Computed values

formula, symmetry, system, theory, outward displacement from the bulk site (normal to the vicinal surface) [Å], mean change in its bond lengths from the bulk [%], centre of its occupied d states (relative to the Fermi level) [eV], atomic magnetic moment [μB]
cubic Co, Fm-3m, "step edge parallel to [010] between (100) terraces, mean for Co atoms coordinated by 8 atoms within 2.94 Å, non-reconstructed (401) vicinal with single-height steps separating terraces of width 6.9 Å", DFT-PBEsol, -0.06, -1.1, -2.05, 1.79